DFT (r2SCAN) run on W solute at the Σ3 (112)[1-10] STGB in fcc Rh, solute concentration at the boundary of 1 atom/0.71 nm² (remark: not checked against measurements) finished: energy change on moving the solute from a substitutional site in bulk Rh to its most stable site on either fracture surface = -0.23 eV